Compound; Space group; Case; Functional; Remark; Result
m-HfO2; -; V_Hf, spin state with total moment 1 μB for defect charge -1 and 0 μB for defect charge -2, metastable form of the defect at charge -1; DFT (r2SCAN); "one charge is never the lowest (negative U); such values missed their lab check"; "effective vibrational quantum ħΩ at charge -1 along the generalized coordinate Q between charge states -1 and -2 22 meV; structural relaxation energy of the q = -2 state from the atomic positions of the q = -1 state 1.45 eV; Huang–Rhys S of the final charge state -2 after a vertical transition at the geometry of charge state -1 48; effective vibrational quantum ħΩ at charge -2 along the generalized coordinate Q between charge states -1 and -2 26 meV; PL FWHM (0 K, electron capture, initial charge -1) 0.51 eV"
reaction Ta(N(CH3)2)2(NH)* + H* → Ta(N(CH3)2)(NH)* + HN(CH3)2* on N-terminated ε-TaN(10-11); -; -; r2SCAN+rVV10//rev-vdW-DF2; this method puts whole depositions too far uphill; ΔE_r (each adsorbed species calculated separately) 1.32 eV
antiparallel bilayer HfSe2 with AbC AcB stacking; -; under 2 GPa of vertical compressive stress, atomic planes lettered upward, capitals mark anions; DFT (LDA); not checked against measurements; calculated band-gap energy 0.2 eV
CHNH* dissociation into CH* and NH* on the N/Ti-terminated TiN(100) surface; -; -; r2SCAN+rVV10//rev-vdW-DF2; not checked against measurements; ΔE_r (each adsorbed species calculated separately) 1.07 eV
Na2In; C222_1; crystal structure from r2SCAN, cell edges a, c, b in order of increasing length; r2SCAN+SOC + Boltzmann transport with a constant relaxation time; "the same calculation in r2SCAN missed its lab check on Hall coefficients for a constant mean free path; its Fermi surface is small, so slight doping could change this greatly"; "ordinary low-field Hall coefficient R_H for B ∥ a at 295 K (negative for electrons) -184 ×10⁻¹⁰ m³/C; normal Hall coefficient at 295 K (low field along b, negative for n-type conduction) -372 ×10⁻¹⁰ m³/C; low-field ordinary Hall coeff. (295 K, B ∥ c, n-type negative) -529 ×10⁻¹⁰ m³/C; directionally averaged low-field Hall coefficient R_0 at T = 295 K -361 ×10⁻¹⁰ m³/C"
P42/mnm SnO2 with [Cl_O] = 1.7×10²¹ cm⁻³ (3.12% of O sites); -; periodic neutral dopants on C_2v sites, pristine r2SCAN cell, no SOC; HSE06 on r2SCAN geometries; not checked against measurements; calculated undoped host band gap 2.827 eV
Ir(CH2CHCH2)3* + H* → Ir(CH2CHCH2)2* + CH3CHCH2* step on the (211) surface of Ir; -; -; RPBE//rev-vdW-DF2; this method puts whole depositions too far uphill; ΔE_r (each adsorbed species calculated separately) -1.01 eV
amorphous SiO2 with a surface OH density of 4.1 nm⁻²; -; "C atom (in C4H10O2Si; bonded to 3 H and C; one of 2 alike) of the adsorbed product of the step O-H* + O-Si(OEt)3* → (O)2Si(OEt)2* + EtOH (earlier: Si(OEt)4 binds at O-H and loses OEt as EtOH), adsorption density 0.69 nm⁻²"; r2SCAN on r2SCAN+rVV10 geometries; "one small patch, and a learned potential made the glass; the surface is metastable, as it has a lower form; the product may have lower forms"; "net Bader charge of the carbon atom in the ground state 0.04 e; Bader charge on C in the core-hole state, including the charge of the hole -1.13 e; adsorbate Bader electron gain in the core-hole state (overstates charge transfer) 0.05"
organosilicate glass (SiCOH) with CH2 as a quarter of its bridges (modelled as Si32C16O48H32); -; reaction Si-O + H2O → Si-OH + H-O of one molecule with one Si-O bond, at one 1.63 Å bond picked as typical, with the attacked Si bonded to 4 O, and the leaving O to 2 Si at an angle of 144° to the bond, at the transition state; r2SCAN+rVV10; the glass is a bond-switching model; "distance between the attacked Si and the leaving O 1.96 Å; r(Si_attacked–O_molecule) 1.77 Å; O(molecule)–H(transferred) distance 1.53 Å; distance d(O–H) between the leaving and transferred atoms 1.01 Å"
a-InGaZnO4 obtained at a quenching rate of 3 K ps⁻¹; -; "Ga atom (bonded to 4 O; 3.03 Å from the defect) (the lower in coupling of 2 such) at an O vacancy (charge +2; the missing O was bonded to 1 In, 1 Ga and 1 Zn; nearest metals Zn at 2.3 Å, Zn at 2.8 Å, Ga at 3.0 Å, Ga at 3.0 Å and In at 3.2 Å)"; DFT (r2SCAN); "such values missed their lab check; a learned potential made the glass"; "⁷¹Ga quadrupole coupling constant (C_Q) 11.0 MHz; electric field gradient asymmetry parameter 0.71"
hydrogen interstitial (H_i) in amorphous In-Ga oxide with In:Ga = 2:1; -; number of atoms: 180, sample index: 6, Fermi level: CBM, reference: ½H2; hybrid DFT (HSE06); "a learned potential made the glass; not checked against measurements"; "lowest defect formation energy over all sites, charge state +1 -1.26 eV; lowest formation energy over sites at charge -1, considering only hydride configurations at -1 0.82 eV; formation energy of a hydroxyl with two nearby trapped electrons at the most stable site in charge state -1 -0.21 eV"
diamond cubic Si; Fd-3m; Au_Si–C_i complex, charge 0, spin 3/2, about Cs symmetry, nucleus: Si with 4 Si at 2.32 to 2.36 Å, 3.31 Å from the atom with the most spin, mean of 2 alike; PBEsol on HSE06 geometries; "a state with opposed spins is lower; the ground state is unsure; not a gapped ground state in this method"; ∫(ρ↑ − ρ↓) dV over the atom's Voronoi cell 0.052 electrons
gas-phase ion-pair dissociation e⁻ + InH3(OH2) → InH2(OH2)⁺ + H⁻ + e⁻; -; -; CCSD(T)//ωB97X-D3(BJ); not checked against measurements; thermochemical threshold at 0 K 8.18 eV
octamethylcyclotetrasiloxane adsorbed on bare Cu(111); -; adsorbed as the whole molecule, 0.67 per square nanometre; vdW-DF2; the same calculation in r2SCAN+rVV10 missed its lab check; adsorption energy, negative when adsorption is favourable -0.66 eV
an O vacancy in amorphous In-Ga-Zn oxide (In:Ga:Zn = 10:1:1); -; 177-atom sample no. 5; HSE06 (relaxed in HSE06) + transition-state theory with r2SCAN prefactors; "a learned potential made the glass; not checked against measurements"; "log10(D [cm²/s]) (q = +2, T = 100 °C) -20.1; log10(D [cm²/s]) (q = +2, T = 200 °C) -16.4; log10(D [cm²/s]) (q = +2, T = 300 °C) -14.1; log10(D [cm²/s]) (q = +2, T = 400 °C) -12.4"
the aqueous reaction H2O2 + GaCl2(AsH2)(H2O) → H2O + GaCl2(OAsH2)(H2O); -; undissociated molecules at 1 mol/L in pure water, no explicit solvent; LC-ωPBE-D3(BJ)/SMD//B3LYP-D4; checked against only a few measurements; Δ_rG(25 °C) -313.8 kJ/mol
sulfur-doped GaAs (F-43m) with a dopant concentration of 8.1×10²⁰ atoms/cm³ (3.7% of the arsenic replaced); -; periodic charge-neutral doping, pristine r2SCAN lattice constants, SOC not included; TASK on r2SCAN geometries; "not checked against measurements; the sampled k-points may miss some valleys"; penetration of the Fermi level into the conduction band of the impurity-free host with as many electrons in a uniform positive background 0.686 eV
bimolecular gas-phase abstraction step CH3 + MoOCl3 → CH3Cl + MoOCl2; -; -; PW6B95-D3(BJ)//ωB97X-D3(BJ); the same calculation in ωB97M-V missed its lab check on activation energies; ΔH‡(298 K) relative to separated reactants on the triplet surface 15.4 kJ/mol
amorphous oxide with a metal composition of In:Ga:Zn = 4:1:1; -; O atom (bonded to 2 In and 1 Zn at 1.92 to 2.04 Å), defect-free, melt-quenched sample 2; DFT (r2SCAN); "such values missed their lab check; a learned potential made the glass"; "nuclear quadrupole coupling constant C_Q of ¹⁷O 4.87 MHz; electric field gradient asymmetry parameter 0.33"
rutile SnO2; P42/mnm; interstitial W; r2SCAN with HSE06 band edges; "a lower state may be missing; an unsure finite-size correction; the guest may have taken a host atom's site"; "zero-phonon line energy E_ZPL for capture of an electron by the defect with charge +6 1.72 eV; E_rel (e⁻ capture at q = +6) 0.71 eV; mean phonon energy E_ph for capture of an electron by the +6 charge state 62 meV; lower bound on the Huang–Rhys factor S for electron capture in charge state +6 11.4; classical ΔE_b for nonradiative electron capture at charge +6 0.36 eV; PL FWHM (300 K, electron capture, initial charge +6) 0.54 eV"
cyclo[C(CHC)CCCHCH] adsorbed on Al-terminated RuAl(100); -; -; optB88-vdW//rev-vdW-DF2; the same calculation in rev-vdW-DF2 missed its lab check; formation energy referenced to gas-phase CH4 and H2 9.24 eV
amorphous In-Zn oxide (In:Zn = 1:3); -; O atom (neighbours Zn at 1.90 Å (which has 4 O), Zn at 2.04 Å (5 O), In at 2.09 Å (5 O), Zn at 2.22 Å (5 O)), defect-free, quenched sample 2, 1 eV broadening, energy scale calibrated to ZnO's measured peak; r2SCAN with a full core hole; "not checked against measurements; a learned potential made the glass"; "maximum cross-section σ_max of the 1st of 2 O K-edge absorption peaks 1.07 Mb; O K-edge absorption cross section at the 2nd of 2 peaks 0.74 Mb"
Ta; Im-3m; H atoms randomly occupying interstitial sites, 12.0 defects per 100 lattice sites, static lattice, directionally averaged; PBEsol + Kubo-Greenwood; not checked against measurements; "residual (zero-temperature) resistivity 7.7 micro-ohm cm; residual electrical resistivity normalized by defect concentration 0.64 μΩ cm per % of sites"
an extra Ga atom in organosilicate glass (SiCOH) with one methyl group to each Si; -; mean over cells' lowest sites; DD-PBE0 on r2SCAN geometries; "not checked against measurements; the glass is a bond-switching model"; "(2+/+) thermodynamic transition level above the valence band edge 1.67 eV; (+/0) thermodynamic transition level above the valence band edge 6.18 eV"
one H atom captured in an O vacancy in a-InGaZnO_x (In:Ga:Zn = 1:3:2); -; q = +1, H–Zn = 1.68 Å, H–In = 2.05 Å, nearest O at 2.76 Å from H; DFT (r2SCAN); "a learned potential made the glass; this method's wavenumbers just missed their lab check"; "highest harmonic vibrational frequency of H 1340 1/cm; Bader atomic charge of H -0.46 e"
combined attack of HF(aq) and H3O⁺(aq) that cleaves the Si–N bond in silicon nitride modeled as the cluster Si(NH2)2F-NHSiH3; -; explicit solvation by 3 extra waters, 1 molar etchant in preassociated form, associative channel; r2SCAN-D4/SMD//B3LYP-D4; this method missed its lab check; "relative Gibbs energy of TS4 (2 H transfers, 25 °C, separated reactants taken as zero) -100.9 kJ/mol; ΔG_IM4 relative to the sum of the isolated reactants (adduct, T = 25 °C) -143.9 kJ/mol; Gibbs free energy of the fifth transition state (Si–N bond cleavage) relative to the separated reactants at 25 °C -117.1 kJ/mol; ΔG(separated reactants → product complex) at 25 °C -162.3 kJ/mol"
amorphous oxide with a metal composition of In:Ga:Zn = 1:1:4; -; Zn atom (bonded to 4 O at 1.95 to 2.07 Å), defect-free, melt-quenched sample 3; DFT (r2SCAN); "such values missed their lab check; a learned potential made the glass"; "⁶⁷Zn quadrupole coupling C_Q (eQV_zz/h) 47.0 MHz; electric field gradient asymmetry parameter 0.35"
non-crystalline Si2N2O; -; reaction Si-O + HF → Si-F + H-O of one molecule with one Si-O bond, a single typical 1.61 Å bond between the attacked Si (bound to 3 O, 1 N) and the leaving O (bound to 2 Si, bond angle 122°); PBE0-D3(BJ) on r2SCAN+rVV10 geometries; "the same calculation in r2SCAN+rVV10 missed its lab check on reaction energies; a learned potential made the glass; the attacked bond doesn't fully break"; energy of reaction from the separated gas molecule and glass, negative when energetically favored 1.02 eV
ligand substitution in aqueous medium ([Zr(OH)4(H2O)2] + C2H5NO2 ⇄ [Zr(C2H4NO2)(OH)3(H2O)] + 2 H2O); -; ligand, in any protonation state: acetohydroxamate; ωB97M-V/C-PCM//B3LYP-D4 with no outer waters; not checked against measurements, and ωB97M-V/SMD's mean absolute error on binding constants is 8.1 log units; decadic logarithm of K_eq at 25 °C 9.3
amorphous Al2O3; -; reaction Al-O + H2S → Al-SH + H-O of one molecule with one Al-O bond, at one 1.82 Å bond picked as typical, with the attacked Al bonded to 5 O, and the leaving O to 3 Al at angles of 118° and 132° to the bond, before the molecule comes; r2SCAN+rVV10; a learned potential made the glass; "net atomic charge on the attacked Al (Bader) 2.51 e; net Bader charge on the departing O -1.66 e"
gas-phase dissociative ionization e⁻ + Ru(EtCp)Et(CO)2 → RuEt(CO)2⁺ + EtCp + 2 e⁻; -; -; PBE0-D3(BJ)//ωB97X-D3(BJ); not checked against measurements; thermochemical threshold at 0 K 10.68 eV
gaseous ZrCpCl⁺; -; doublet, cation of: chloro(cyclopentadienyl)zirconium; ωB97X-D3(BJ); -; "Zr Hirshfeld charge 0.93 e; Hirshfeld (stockholder) charge of coordinated cyclopentadienyl 0.23 e; Cl Hirshfeld charge -0.16 e; unpaired spin population on zirconium from Hirshfeld analysis 0.88; Hirshfeld spin on Cp 0.12; unpaired spin population on chlorine from Hirshfeld analysis 0.01"